Calculated properties

| formula | symmetry | theory | remark | energy of mixing ΔE_mix (reference states: Sc2ZnN and In2ZnN, both in space group Cmcm) [meV atom⁻¹] |
|---|---|---|---|---|
| ScInZnN | Cmcm | DFT-PBEsol | doubtful: the cell and its end members may not have kept one structure | -191.0 |